DFT results

[PBEsol ΔSCF on r²SCAN+rVV10 geometries] Ru(0001), with a full layer of H in fcc hollows, surface Ru atom (bonded to 3 H and 9 Ru, and to N of the adsorbate; 0.1 Å above the adsorbate-free surface's top heavy atom) beside intact adsorbed 1,2,4-triazole, coverage 0.99 per nm² (remark: its lab check passed, but had no case like this): core-level Ru 3d5/2 binding energy (from the Fermi level, calibrated to one measured line) = 279.96 eV, core-level Ru 3d5/2 binding-energy shift (relative to the substrate's own line) = -0.03 eV
[PBEsol ΔSCF on r²SCAN+rVV10 geometries] pristine RuAl (110) facet, surface Ru atom (bonded to 6 Al and 4 Ru, and to N of the adsorbate; 0.2 Å above the adsorbate-free surface's top heavy atom; one of 2 alike) beside intact adsorbed Zr(NMe2)4, θ = 1.00 nm⁻² (remark: its lab check passed, but had no case like this; its calibration, in a metal, may not carry over): core-level Ru 3d5/2 binding energy (from the Fermi level, calibrated to one measured line) = 278.99 eV